Relaxed structures from a DFT study of Mn on Al's site in ScAl7N8 (Cm)

They can include metastable forms and reference structures, such as a clean host or a free molecule. Learned potentials proposed many of the starting structures, and made any amorphous part.

A periodic cell (Al27MnN32Sc4, net moment 4 μB), relaxed in HSE06 with forces of up to 0.11 eV/Å left:
64
Lattice="-5.0116 6.3218 5.4805 5.0116 6.3218 -5.4805 -5.0257 6.3218 -5.484" pbc="T T T"
Al 0.004 11.049 -8.215
N -0.64 9.481 -7.421
Al -2.524 9.476 -7.326
Al -2.449 12.642 -7.298
N -0.535 12.642 -7.297
Al -2.523 15.807 -7.327
N 1.934 6.322 -5.478
Al -5.001 9.46 -5.456
N -3.042 9.475 -5.467
Sc -0.009 9.482 -5.485
N 2.057 9.478 -5.484
Sc -5.034 12.642 -5.465
N -2.967 12.642 -5.477
Al -5.002 15.823 -5.457
N -3.045 15.81 -5.469
Al -2.455 7.906 -4.517
Al 2.533 7.919 -4.533
N -5.613 7.953 -4.506
N -5.607 10.949 -4.519
Al -2.466 11.073 -4.544
N -0.583 11.154 -4.501
Al -2.466 14.212 -4.544
N -5.608 14.334 -4.518
N -5.614 17.33 -4.507
N -0.59 7.892 -4.424
Al -4.987 11.021 -2.765
Al -4.988 14.261 -2.765
N -3.096 4.729 -2.719
Al 0.03 4.748 -2.698
N 1.939 4.756 -2.716
Al -5.006 7.913 -2.733
N -3.095 7.911 -2.719
Al 0.031 7.892 -2.696
N 1.94 7.884 -2.716
N -3.078 11.041 -2.735
Al 0.014 11.082 -2.736
N -3.079 14.243 -2.736
N -5.536 12.64 -1.962
N -0.623 6.32 -1.909
N -5.651 9.48 -1.941
Al -7.442 12.642 -1.868
Al -2.527 12.643 -1.86
N -0.636 12.642 -1.911
N -0.525 3.143 -1.806
Al -2.439 3.159 -1.827
Al -2.511 6.32 -1.837
Al -2.439 9.481 -1.827
N -0.525 9.497 -1.807
Al -4.982 6.321 0.029
N -3.027 6.32 0.02
Sc -5.021 9.481 -0.005
N -2.955 9.486 -0.004
Sc -9.968 12.642 -0.015
N -7.879 12.642 -0.01
Mn -5.041 12.645 -0.01
Al -2.464 4.719 0.942
Al -2.465 7.922 0.941
Al -2.48 11.044 0.948
N -5.596 7.809 0.98
Al -7.467 11.055 0.965
N -5.605 11.068 1.056
Al -4.998 7.881 2.744
N -3.086 4.754 2.753
N -3.086 7.886 2.752

A periodic cell (Al27MnN32Sc4, charge -1, net moment 5 μB), relaxed in HSE06:
64
Lattice="-5.0116 6.3218 5.4805 5.0116 6.3218 -5.4805 -5.0257 6.3218 -5.484" pbc="T T T"
Al 0.017 11.036 -8.194
N -0.643 9.47 -7.414
Al -2.524 9.478 -7.328
Al -2.455 12.642 -7.309
N -0.541 12.642 -7.3
Al -2.525 15.805 -7.328
Mn 0.056 6.32 -5.477
N 2.22 6.32 -5.471
Al -4.986 9.474 -5.457
N -3.048 9.487 -5.476
Sc -0.013 9.454 -5.476
N 2.062 9.469 -5.477
Sc -5.026 12.642 -5.465
N -2.96 12.642 -5.482
Al -4.986 15.81 -5.458
N -3.048 15.798 -5.475
Al -2.5 7.885 -4.527
Al 2.585 7.917 -4.53
N -5.568 8.006 -4.471
N -5.608 10.956 -4.525
Al -2.464 11.069 -4.545
N -0.584 11.147 -4.517
Al -2.465 14.214 -4.545
N -5.608 14.327 -4.526
N -5.569 17.278 -4.473
N -0.656 7.915 -4.412
Al -5.006 11.046 -2.759
Al 0.025 11.073 -2.754
Al -5.007 14.237 -2.76
N -3.097 4.726 -2.697
Al 0.014 4.748 -2.716
N 1.934 4.754 -2.722
Al -4.994 7.927 -2.713
N -3.097 7.913 -2.698
Al 0.014 7.893 -2.716
N 1.934 7.886 -2.723
N -3.082 11.046 -2.735
N -3.083 14.239 -2.736
N -5.604 12.642 -1.999
N -0.6 12.642 -1.978
N -0.621 6.321 -1.904
N -5.655 9.492 -1.933
Al -2.483 12.643 -1.858
N -0.524 3.14 -1.804
Al -2.438 3.154 -1.822
Al -2.509 6.32 -1.833
Al -2.44 9.486 -1.822
N -0.526 9.501 -1.804
Al -7.476 12.642 -1.844
Al -4.985 6.321 0.025
N -3.031 6.32 0.024
Sc -5.025 9.509 0.003
N -2.95 9.493 0.003
N -8.018 12.642 -0.009
Sc -0.085 12.643 -0.009
Al -2.463 4.715 0.941
Al -2.463 7.925 0.941
N -5.596 7.816 0.964
Al -2.427 11.045 0.951
Al -7.511 11.077 0.954
N -5.668 11.047 1.068
N -3.089 4.74 2.744
Al -4.987 7.889 2.727
N -3.09 7.9 2.743

A periodic cell (Al27MnN32Sc4, charge -2, net moment 4 μB), relaxed in HSE06 with forces of up to 0.11 eV/Å left:
64
Lattice="-5.0116 6.3218 5.4805 5.0116 6.3218 -5.4805 -5.0257 6.3218 -5.484" pbc="T T T"
Al 0.004 11.041 -8.189
N -0.651 9.48 -7.413
Al -2.529 9.48 -7.332
Al -2.46 12.643 -7.312
N -0.548 12.64 -7.3
Al -2.538 15.797 -7.329
N 2.283 6.34 -5.477
Sc -0.014 9.421 -5.474
N -3.042 9.482 -5.479
N 2.066 9.475 -5.469
N -2.947 12.646 -5.481
Al -4.999 15.81 -5.466
N -3.068 15.803 -5.479
Al -4.979 9.477 -5.43
Sc -5.015 12.635 -5.429
Al -2.45 11.065 -4.556
Al -2.441 14.235 -4.557
Al -2.488 7.864 -4.532
Al 2.587 7.925 -4.524
N -5.566 8.004 -4.468
N -5.591 10.954 -4.48
N -0.571 11.14 -4.536
N -5.601 14.332 -4.526
N -5.57 17.276 -4.471
N -0.653 7.883 -4.424
N -3.05 11.044 -2.758
Al 0.023 11.073 -2.768
Al -5.008 14.257 -2.764
N -3.12 4.729 -2.675
Al 0 4.753 -2.697
N 1.926 4.755 -2.73
Al -4.997 7.919 -2.713
N -3.096 7.906 -2.695
Al 0.004 7.875 -2.731
N 1.921 7.877 -2.726
Al -4.989 11.055 -2.655
N -3.078 14.247 -2.741
N -5.69 9.452 -1.953
N -0.594 12.648 -2.004
N -5.642 12.693 -2.032
N -0.62 6.324 -1.867
Al -2.477 12.64 -1.869
N -0.525 3.141 -1.777
Al -2.437 3.159 -1.814
Al -2.507 6.318 -1.819
Al -2.429 9.487 -1.828
N -0.517 9.5 -1.819
Al -7.492 12.653 -1.84
Mn -4.904 12.49 -0.088
Al -4.986 6.337 0.028
N -3.028 6.314 0.034
N -2.902 9.467 -0.002
Sc -4.994 9.619 -0.039
N -8.055 12.639 -0.013
Sc -0.125 12.645 -0.021
N -5.581 7.844 0.947
Al -2.458 7.919 0.943
Al -2.439 11.043 0.927
Al -2.448 4.714 0.959
Al -7.539 11.083 0.966
N -5.73 11.05 1.137
N -3.096 4.741 2.749
Al -4.994 7.908 2.708
N -3.101 7.911 2.74

A periodic cell (Al27MnN32Sc4, charge +4), relaxed in HSE06 with forces of up to 0.25 eV/Å left:
64
Lattice="-5.0116 6.3218 5.4805 5.0116 6.3218 -5.4805 -5.0257 6.3218 -5.484" pbc="T T T"
Al 0.019 11.066 -8.214
N -0.63 9.505 -7.399
Al -2.516 9.459 -7.314
Al -2.424 12.642 -7.302
N -0.519 12.642 -7.302
N -2.997 6.32 -5.47
Mn 0.066 6.32 -5.466
N 1.758 6.32 -5.453
Al -4.994 9.491 -5.467
N -3.009 9.464 -5.459
Sc -0.023 9.487 -5.488
N 2.034 9.497 -5.488
N -2.974 12.642 -5.496
Al -4.994 15.793 -5.467
N -3.009 15.82 -5.46
N -0.507 7.613 -4.574
Al -2.463 11.084 -4.562
Al -2.463 14.2 -4.562
Al -2.6 7.875 -4.54
N -5.615 7.991 -4.51
Al 2.574 8.043 -4.475
N -5.603 10.979 -4.485
N -0.576 11.139 -4.502
N -5.603 14.306 -4.485
N -5.615 17.293 -4.51
Al -4.952 10.94 -2.766
Al -4.952 14.345 -2.766
N -3.071 4.723 -2.74
N 1.943 4.743 -2.723
Al 0.075 4.765 -2.651
Al -4.993 7.897 -2.734
N -3.071 7.918 -2.74
Al 0.075 7.875 -2.651
N 1.943 7.897 -2.723
N -3.083 11.041 -2.737
Al 0.027 11.079 -2.74
N -3.083 14.243 -2.737
N -0.636 6.32 -1.98
Al -2.504 12.642 -1.979
N -5.642 9.457 -1.919
N -0.654 12.642 -1.93
Al -2.435 3.166 -1.831
N -0.517 3.174 -1.846
Al -2.529 6.32 -1.85
Al -7.528 9.503 -1.834
Al -2.436 9.475 -1.831
N -0.517 9.467 -1.846
Al -7.553 12.642 -1.804
N -5.497 12.642 -1.626
Al -4.971 6.32 0.027
N -3.018 6.32 0.001
Sc -0.016 6.32 -0.004
Sc -5.035 9.475 -0.007
N -2.978 9.465 -0.007
Sc -0.034 12.642 -0.011
Al -2.469 4.751 0.947
Al -2.469 7.889 0.947
Al -7.612 11.087 0.941
N -5.518 11.349 0.906
N -5.588 7.823 0.978
Al -2.437 10.92 1.005
Al -4.984 7.883 2.74
N -3.059 4.769 2.768
N -3.059 7.872 2.768

A periodic cell (Al27MnN32Sc4, charge -4, net moment 2 μB), relaxed in HSE06:
64
Lattice="-5.0116 6.3218 5.4805 5.0116 6.3218 -5.4805 -5.0257 6.3218 -5.484" pbc="T T T"
Al 0.015 11.032 -8.183
N -0.698 9.508 -7.433
Al -2.551 9.469 -7.332
Al -2.457 12.642 -7.323
N -0.546 12.642 -7.314
Al -2.551 15.815 -7.332
N -3.121 6.32 -5.478
Sc 0.036 9.281 -5.532
N -3.062 9.471 -5.494
N 2.13 9.501 -5.457
N -2.927 12.642 -5.497
N -3.061 15.813 -5.495
N 2.431 6.32 -5.373
Al -4.986 9.499 -5.43
Sc -4.996 12.642 -5.393
Al -4.986 15.785 -5.43
Al -2.405 11.036 -4.594
N -0.538 11.108 -4.585
Al -2.405 14.249 -4.594
Al -2.522 7.855 -4.53
Al 2.602 7.941 -4.511
N -5.544 8.036 -4.454
N -5.573 10.967 -4.458
N -5.573 14.317 -4.458
N -5.544 17.249 -4.454
N -0.71 7.867 -4.374
N -2.99 10.979 -2.821
Al -0.036 11.06 -2.79
N -2.99 14.305 -2.821
N -3.106 4.744 -2.669
Al -0.007 4.77 -2.721
N 1.914 4.755 -2.719
Al -4.996 7.93 -2.703
N -3.105 7.897 -2.669
Al -0.008 7.87 -2.721
N 1.914 7.885 -2.719
Al -4.944 11.085 -2.595
Al -4.944 14.199 -2.595
N -5.831 12.642 -2.084
N -5.709 9.454 -1.953
N -0.649 12.642 -2.024
Al -2.424 3.161 -1.819
N -0.521 3.159 -1.788
Al -2.497 6.32 -1.802
N -0.613 6.32 -1.842
Al -2.424 9.48 -1.819
N -0.52 9.481 -1.788
Al -7.616 12.642 -1.831
Al -2.634 12.642 -1.824
Mn -4.743 12.642 -0.355
Sc -4.976 9.682 -0.051
Al -4.971 6.32 0.018
N -3.012 6.32 0.045
N -2.881 9.461 0.023
Sc -0.239 12.642 -0.021
N -5.549 7.855 0.895
Al -2.433 4.727 0.98
Al -2.433 7.913 0.98
Al -2.409 11.021 0.969
Al -7.533 11.107 0.95
N -5.722 11.095 1.107
N -3.159 4.722 2.737
Al -5.048 7.903 2.69
N -3.159 7.918 2.737

A periodic cell (Al27MnN32Sc4, charge -3, net moment 3 μB), relaxed in HSE06:
64
Lattice="-5.0116 6.3218 5.4805 5.0116 6.3218 -5.4805 -5.0257 6.3218 -5.484" pbc="T T T"
Al -0.032 11.04 -8.197
N -0.656 9.47 -7.414
Al -2.529 9.478 -7.329
Al -2.456 12.645 -7.308
N -0.551 12.646 -7.299
Al -2.531 15.799 -7.305
N 2.38 6.414 -5.522
Sc -0.011 9.407 -5.481
N -3.034 9.477 -5.475
N 2.069 9.49 -5.465
N -2.936 12.655 -5.477
N -3.134 15.794 -5.488
Al -4.968 9.489 -5.423
Sc -5 12.625 -5.435
Al -2.439 11.065 -4.567
Al -2.437 14.261 -4.569
Al -2.485 7.84 -4.548
Al 2.61 7.957 -4.522
N -5.579 10.961 -4.46
N -0.56 11.137 -4.549
N -5.587 14.304 -4.515
N -5.624 17.277 -4.471
N -0.645 7.862 -4.433
N -5.551 8.032 -4.447
N -3.032 11.044 -2.773
Al 0.042 11.071 -2.78
Al -5.003 14.244 -2.753
N -3.072 14.258 -2.753
N -3.162 4.726 -2.66
Al -0.001 4.757 -2.73
N 1.931 4.756 -2.685
Al -4.989 7.931 -2.695
N -3.089 7.893 -2.716
Al 0.011 7.871 -2.74
N 1.929 7.88 -2.728
Al -4.978 11.063 -2.599
N -0.58 12.644 -2.037
N -5.637 12.7 -1.998
N -0.623 6.325 -1.871
N -5.685 9.449 -1.918
Al -2.416 9.47 -1.855
Al -2.465 12.654 -1.899
N -0.524 3.142 -1.773
Al -2.439 3.166 -1.817
Al -2.513 6.31 -1.826
N -0.509 9.497 -1.849
Al -7.484 12.656 -1.822
N -3.029 6.301 0.032
Al -4.988 6.35 0.026
N -2.814 9.397 -0.047
Al -0.04 9.485 0.014
Sc -4.909 9.697 0
Mn -4.786 12.375 0.018
N -8.109 12.646 -0.023
Sc -0.207 12.653 -0.022
N -5.576 7.867 0.937
Al -2.438 7.892 0.937
Al -2.565 11.058 0.884
Al -2.434 4.72 0.962
Al -7.636 11.076 0.953
N -5.866 11.042 1.169
N -3.079 4.74 2.749
Al -4.987 7.911 2.698
N -3.095 7.911 2.732

A periodic cell (Al27MnN32Sc4, charge +4), relaxed in DD-RSH-CAM with forces of up to 0.14 eV/Å left:
64
Lattice="-5.0116 6.3218 5.4805 5.0116 6.3218 -5.4805 -5.0257 6.3218 -5.484" pbc="T T T"
Al 0.021 11.065 -8.209
N -0.629 9.504 -7.4
Al -2.514 9.462 -7.314
Al -2.419 12.642 -7.296
N -0.519 12.642 -7.307
N -3.011 6.32 -5.473
Mn 0.071 6.32 -5.461
N 1.744 6.32 -5.453
Al -4.998 9.488 -5.464
N -3.012 9.464 -5.462
Sc -0.018 9.492 -5.488
N 2.038 9.496 -5.487
N -2.974 12.642 -5.493
Al -4.998 15.796 -5.465
N -3.012 15.82 -5.462
N -0.502 7.614 -4.589
Al -2.46 11.082 -4.564
Al -2.46 14.202 -4.564
Al -2.612 7.873 -4.546
N -5.615 7.99 -4.504
Al 2.581 8.056 -4.463
N -5.607 10.976 -4.486
N -0.577 11.14 -4.503
N -5.607 14.308 -4.486
N -5.614 17.294 -4.504
Al -4.948 10.927 -2.775
Al -4.948 14.357 -2.775
N -3.068 4.727 -2.743
N 1.94 4.745 -2.72
Al -4.991 7.897 -2.728
N -3.068 7.914 -2.743
N 1.94 7.895 -2.72
N -3.083 11.037 -2.738
Al 0.028 11.08 -2.744
N -3.083 14.247 -2.738
Al 0.075 4.768 -2.648
Al 0.075 7.872 -2.648
N -0.632 6.32 -1.973
Al -2.502 12.642 -1.998
N -5.64 9.458 -1.919
N -0.656 12.642 -1.933
Al -2.432 3.171 -1.832
N -0.518 3.173 -1.847
Al -2.525 6.32 -1.845
Al -7.526 9.5 -1.833
Al -2.432 9.469 -1.832
N -0.518 9.467 -1.847
Al -7.559 12.642 -1.802
N -5.495 12.642 -1.604
Al -4.974 6.32 0.025
N -3.019 6.32 0.006
Sc -0.015 6.32 0.004
Sc -5.03 9.471 -0.008
N -2.973 9.466 -0.007
Sc -0.043 12.642 -0.011
Al -2.471 4.751 0.946
Al -2.471 7.889 0.946
Al -7.624 11.089 0.934
N -5.513 11.348 0.891
N -5.588 7.823 0.978
Al -2.43 10.906 1.017
Al -4.983 7.882 2.736
N -3.058 4.766 2.77
N -3.058 7.874 2.77

A periodic cell (Al27MnN32Sc4, charge +4), relaxed in DD-RSH-CAM with forces of up to 0.18 eV/Å left:
64
Lattice="-5.0116 6.3218 5.4805 5.0116 6.3218 -5.4805 -5.0257 6.3218 -5.484" pbc="T T T"
Al 0.014 11.054 -8.195
N -0.624 9.479 -7.406
Al -2.503 9.446 -7.297
Al -2.406 12.642 -7.278
N -0.508 12.642 -7.287
Mn -0.207 6.32 -5.478
N 2.057 9.45 -5.479
Al -4.979 9.47 -5.463
N -3.024 9.469 -5.457
Sc -0.002 9.499 -5.49
N -3.003 12.642 -5.491
Al -4.979 15.814 -5.463
N -3.024 15.815 -5.457
Al -2.469 11.082 -4.557
Al -2.468 14.203 -4.557
Al -2.537 7.912 -4.5
N -5.58 7.957 -4.504
N -5.61 10.973 -4.524
N -0.585 11.142 -4.503
N -5.609 14.311 -4.524
N -5.58 17.327 -4.504
N -0.612 7.808 -4.405
Al 2.625 8.033 -4.428
Al -4.949 10.962 -2.795
Al -4.949 14.322 -2.795
N -3.094 4.721 -2.709
Al 0.112 4.676 -2.677
N 1.97 4.745 -2.693
Al -4.998 7.909 -2.715
N -3.094 7.919 -2.709
N 1.97 7.895 -2.693
Al 0.112 7.965 -2.677
N -3.073 11.032 -2.745
Al 0.01 11.089 -2.74
N -3.072 14.252 -2.745
N -0.66 6.32 -2.056
N -5.595 12.642 -2.005
Al -2.517 12.642 -1.965
N -5.636 9.484 -1.925
Al -7.525 12.642 -1.892
N -0.648 12.642 -1.896
N -0.519 3.15 -1.816
Al -2.43 3.153 -1.829
Al -2.626 6.32 -1.841
Al -7.515 9.516 -1.817
Al -2.43 9.488 -1.829
N -0.519 9.491 -1.816
N -3.266 12.642 -0.075
Al -4.985 6.32 0.043
N -3.009 6.32 0.01
Sc -0.028 6.32 -0.012
Sc -5.014 9.464 -0.01
N -2.955 9.512 0.002
Sc -9.939 12.642 -0.022
N -7.819 12.642 -0.013
Al -2.471 4.734 0.951
N -5.597 7.82 0.977
Al -2.47 7.906 0.951
Al -7.548 11.05 0.981
Al -2.386 10.93 1.052
N -5.624 11.154 1.076
N -3.09 4.748 2.749
Al -5.002 7.873 2.74
N -3.09 7.893 2.749

A periodic cell (Al27MnN32Sc4, charge +3, net moment 1 μB), relaxed in DD-RSH-CAM with forces of up to 0.19 eV/Å left:
64
Lattice="-5.0116 6.3218 5.4805 5.0116 6.3218 -5.4805 -5.0257 6.3218 -5.484" pbc="T T T"
Al 0.005 11.038 -8.212
N -0.628 9.476 -7.407
Al -2.508 9.454 -7.312
Al -2.414 12.636 -7.294
N -0.509 12.636 -7.296
Mn 0.005 6.314 -5.46
N 1.943 6.314 -5.451
N -3.027 9.464 -5.459
Sc -0.011 9.499 -5.488
N 2.045 9.481 -5.473
N -3.003 12.635 -5.494
N -3.028 15.806 -5.459
Al -4.989 9.471 -5.449
Al -4.989 15.801 -5.449
Al -2.475 11.074 -4.551
Al -2.475 14.197 -4.551
N -0.589 7.763 -4.451
Al -2.536 7.879 -4.531
N -5.611 7.977 -4.501
Al 2.563 7.967 -4.504
N -5.599 10.987 -4.504
N -0.59 11.142 -4.494
N -5.599 14.284 -4.504
N -5.612 17.295 -4.5
Al -4.955 10.969 -2.766
Al -4.955 14.303 -2.766
N -3.092 4.711 -2.731
Al 0.099 4.676 -2.695
N 1.957 4.741 -2.704
Al -5.006 7.911 -2.732
N -3.091 7.917 -2.731
N 1.957 7.887 -2.704
Al 0.099 7.951 -2.694
N -3.076 11.034 -2.734
Al 0.017 11.084 -2.734
N -3.076 14.237 -2.734
N -0.675 6.314 -2.053
N -5.639 9.473 -1.926
N -5.559 12.636 -1.857
Al -2.516 12.636 -1.91
N -0.646 12.636 -1.909
Al -2.443 3.154 -1.817
N -0.525 3.151 -1.816
Al -2.646 6.314 -1.843
Al -7.52 9.495 -1.831
Al -2.442 9.474 -1.818
N -0.524 9.476 -1.816
Al -7.529 12.635 -1.835
Al -4.988 6.314 0.043
N -3.011 6.314 0.014
Sc -0.029 6.314 -0.025
Sc -5.023 9.451 -0.007
N -2.967 9.468 0.006
Sc -10.018 12.636 0.001
N -7.945 12.635 -0.001
Al -7.548 11.07 0.95
Al -2.472 4.723 0.952
N -5.602 7.808 0.986
Al -2.472 7.905 0.952
Al -2.449 10.982 0.976
N -5.6 11.187 1.029
Al -4.994 7.865 2.746
N -3.08 4.75 2.761
N -3.08 7.877 2.761

A periodic cell (Al27MnN32Sc4, charge +2, net moment 2 μB), relaxed in DD-RSH-CAM with forces of up to 0.14 eV/Å left:
64
Lattice="-5.0116 6.3218 5.4805 5.0116 6.3218 -5.4805 -5.0257 6.3218 -5.484" pbc="T T T"
Al 0.016 11.059 -8.216
N -0.628 9.497 -7.407
Al -2.519 9.475 -7.321
Al -2.434 12.642 -7.298
N -0.526 12.642 -7.303
Mn -0.009 6.32 -5.459
N 1.948 6.321 -5.464
Al -4.998 9.48 -5.46
N -3.031 9.474 -5.466
Sc -0.001 9.502 -5.491
N 2.055 9.487 -5.485
Sc -5.029 12.642 -5.471
N -2.964 12.642 -5.483
Al -4.998 15.804 -5.46
N -3.031 15.811 -5.466
N -0.587 7.774 -4.491
Al -2.532 7.886 -4.538
N -5.611 7.979 -4.506
Al 2.557 7.971 -4.506
N -5.611 10.969 -4.492
Al -2.466 11.077 -4.55
N -0.585 11.146 -4.499
Al -2.466 14.207 -4.55
N -5.61 14.315 -4.493
N -5.611 17.305 -4.507
Al -4.965 10.967 -2.765
Al -4.965 14.316 -2.765
N -3.078 4.73 -2.731
N 1.943 4.75 -2.72
Al 0.057 4.769 -2.678
Al -4.995 7.904 -2.735
N -3.078 7.911 -2.732
Al 0.057 7.873 -2.678
N 1.943 7.89 -2.719
N -3.081 11.042 -2.734
Al 0.018 11.077 -2.739
N -3.081 14.242 -2.734
N -0.621 6.321 -1.927
N -5.641 9.465 -1.927
N -5.553 12.642 -1.856
Al -2.514 12.642 -1.909
N -0.643 12.642 -1.923
Al -2.434 3.166 -1.831
N -0.523 3.165 -1.832
Al -2.513 6.32 -1.837
Al -7.532 9.488 -1.841
Al -2.435 9.475 -1.83
N -0.525 9.475 -1.832
Al -7.522 12.642 -1.839
Al -4.982 6.32 0.03
N -3.027 6.32 0.018
Sc -5.013 9.46 -0.011
N -2.957 9.475 -0.003
Sc -10.025 12.642 -0.011
N -7.955 12.642 -0.008
Al -2.47 4.733 0.945
Al -2.469 7.906 0.945
Al -7.543 11.076 0.943
N -5.596 7.817 0.982
Al -2.454 10.992 0.974
N -5.598 11.188 0.99
Al -4.993 7.884 2.742
N -3.079 4.756 2.759
N -3.079 7.885 2.759

A periodic cell (Al27MnN32Sc4, charge +1, net moment 3 μB), relaxed in DD-RSH-CAM with forces of up to 0.18 eV/Å left:
64
Lattice="-5.0116 6.3218 5.4805 5.0116 6.3218 -5.4805 -5.0257 6.3218 -5.484" pbc="T T T"
Al 0.014 11.052 -8.213
N -0.63 9.483 -7.419
Al -2.517 9.47 -7.321
Al -2.437 12.642 -7.29
N -0.528 12.642 -7.299
N 1.946 6.32 -5.465
Al -5.003 9.463 -5.461
N -3.03 9.463 -5.462
Sc -0.015 9.485 -5.49
N 2.041 9.476 -5.483
Sc -5.033 12.642 -5.452
N -2.965 12.642 -5.476
Al -5.003 15.822 -5.461
N -3.03 15.821 -5.462
Al -2.494 7.886 -4.52
Al 2.545 7.947 -4.512
N -5.613 7.959 -4.505
N -5.614 10.943 -4.521
Al -2.467 11.073 -4.548
N -0.586 11.146 -4.5
Al -2.467 14.211 -4.548
N -5.614 14.341 -4.521
N -5.613 17.326 -4.505
N -0.578 7.805 -4.431
Al -4.984 11.017 -2.779
Al -4.985 14.267 -2.778
N -3.083 4.73 -2.722
Al 0.051 4.764 -2.668
N 1.948 4.751 -2.709
Al -4.998 7.91 -2.733
N -3.083 7.911 -2.722
Al 0.051 7.876 -2.668
N 1.948 7.89 -2.709
N -3.079 11.04 -2.742
Al 0.018 11.081 -2.739
N -3.08 14.244 -2.742
N -5.54 12.642 -1.965
N -0.621 6.32 -1.9
N -5.641 9.48 -1.938
Al -7.45 12.642 -1.872
Al -2.535 12.642 -1.892
N -0.649 12.642 -1.922
Al -2.442 3.155 -1.827
N -0.527 3.155 -1.825
Al -2.512 6.32 -1.83
Al -7.527 9.492 -1.84
Al -2.441 9.485 -1.827
N -0.526 9.486 -1.825
Al -4.983 6.32 0.032
N -3.032 6.32 0.02
Sc -5.027 9.477 -0.009
N -2.971 9.486 -0.003
Sc -9.988 12.642 -0.023
N -7.906 12.642 -0.016
Mn -5.07 12.642 -0.005
Al -2.469 4.722 0.937
Al -2.469 7.919 0.938
N -5.597 7.816 0.981
Al -2.466 11.015 0.969
Al -7.505 11.077 0.961
N -5.589 11.158 1.05
Al -4.994 7.882 2.742
N -3.081 4.752 2.752
N -3.081 7.888 2.752

A periodic cell (Al27MnN32Sc4, net moment 4 μB), relaxed in DD-RSH-CAM with forces of up to 0.13 eV/Å left:
64
Lattice="-5.0116 6.3218 5.4805 5.0116 6.3218 -5.4805 -5.0257 6.3218 -5.484" pbc="T T T"
Al 0.004 11.047 -8.214
N -0.64 9.479 -7.421
Al -2.524 9.475 -7.327
Al -2.449 12.642 -7.297
N -0.537 12.642 -7.298
Al -2.523 15.808 -7.327
Mn -0.023 6.323 -5.483
N 1.954 6.323 -5.476
Al -5.001 9.461 -5.455
N -3.042 9.477 -5.467
Sc -0.009 9.501 -5.483
N 2.057 9.479 -5.485
Sc -5.035 12.642 -5.47
N -2.968 12.642 -5.477
Al -5.003 15.822 -5.456
N -3.045 15.808 -5.469
Al -2.452 7.909 -4.515
Al 2.539 7.926 -4.529
N -5.61 7.955 -4.504
N -5.609 10.949 -4.524
Al -2.466 11.075 -4.542
N -0.587 11.162 -4.496
Al -2.467 14.21 -4.543
N -5.61 14.334 -4.524
N -5.612 17.328 -4.505
N -0.591 7.917 -4.422
Al -4.991 11.021 -2.773
Al -4.993 14.262 -2.773
N -3.098 4.729 -2.719
Al 0.026 4.742 -2.699
N 1.937 4.755 -2.714
Al -5.007 7.915 -2.733
N -3.096 7.911 -2.719
Al 0.028 7.897 -2.698
N 1.938 7.885 -2.715
N -3.082 11.042 -2.734
Al 0.013 11.084 -2.735
N -3.084 14.243 -2.735
N -5.539 12.64 -1.973
N -0.622 6.32 -1.915
N -5.651 9.483 -1.941
Al -7.442 12.642 -1.869
Al -2.523 12.643 -1.865
N -0.634 12.642 -1.909
N -0.527 3.139 -1.803
Al -2.438 3.159 -1.828
Al -2.51 6.32 -1.841
Al -2.438 9.481 -1.828
N -0.526 9.5 -1.805
Al -4.983 6.321 0.03
N -3.027 6.32 0.018
Sc -5.022 9.463 -0.002
N -2.955 9.485 -0.004
Sc -9.965 12.642 -0.012
N -7.877 12.642 -0.008
Al -2.463 4.719 0.941
Al -2.464 7.922 0.941
N -5.6 7.801 0.985
Al -2.474 11.037 0.953
Al -7.464 11.052 0.966
N -5.606 11.043 1.059
Al -4.999 7.879 2.745
N -3.087 4.753 2.752
N -3.087 7.887 2.751

A periodic cell (Al27MnN32Sc4, charge -1, net moment 5 μB), relaxed in DD-RSH-CAM with forces of up to 0.14 eV/Å left:
64
Lattice="-5.0116 6.3218 5.4805 5.0116 6.3218 -5.4805 -5.0257 6.3218 -5.484" pbc="T T T"
Al 0.016 11.034 -8.194
N -0.643 9.468 -7.414
Al -2.524 9.478 -7.33
Al -2.455 12.642 -7.31
N -0.542 12.642 -7.301
Al -2.525 15.805 -7.329
Mn 0.05 6.32 -5.473
N 2.238 6.32 -5.47
Al -4.985 9.472 -5.455
N -3.048 9.49 -5.476
Sc -0.015 9.472 -5.474
N 2.061 9.466 -5.477
Sc -5.028 12.642 -5.469
N -2.961 12.642 -5.483
Al -4.986 15.811 -5.455
N -3.049 15.795 -5.476
Al -2.497 7.891 -4.523
Al 2.593 7.917 -4.528
N -5.564 8.006 -4.47
N -5.611 10.955 -4.532
Al -2.465 11.072 -4.543
N -0.587 11.155 -4.512
Al -2.466 14.212 -4.544
N -5.611 14.328 -4.533
N -5.565 17.278 -4.471
N -0.659 7.944 -4.403
Al -5.01 11.044 -2.77
Al 0.026 11.075 -2.753
Al -5.011 14.239 -2.771
N -3.1 4.725 -2.694
Al 0.01 4.742 -2.713
N 1.931 4.754 -2.723
Al -4.995 7.929 -2.712
N -3.099 7.914 -2.695
Al 0.011 7.899 -2.713
N 1.932 7.886 -2.724
N -3.085 11.049 -2.733
N -3.086 14.237 -2.734
N -5.608 12.642 -2.02
N -0.595 12.641 -1.976
N -0.621 6.321 -1.909
N -5.656 9.494 -1.933
Al -2.476 12.643 -1.859
N -0.527 3.134 -1.799
Al -2.437 3.152 -1.821
Al -2.509 6.32 -1.835
Al -2.439 9.488 -1.822
N -0.528 9.507 -1.8
Al -7.474 12.642 -1.849
Al -4.986 6.321 0.025
N -3.031 6.32 0.022
Sc -5.027 9.491 0.006
N -2.951 9.496 0.003
N -8.006 12.642 -0.007
Sc -0.077 12.643 -0.007
Al -2.463 4.714 0.939
Al -2.463 7.927 0.939
N -5.599 7.807 0.969
Al -2.42 11.045 0.953
Al -7.508 11.072 0.958
N -5.671 11.018 1.077
N -3.09 4.738 2.741
Al -4.986 7.887 2.728
N -3.091 7.902 2.741
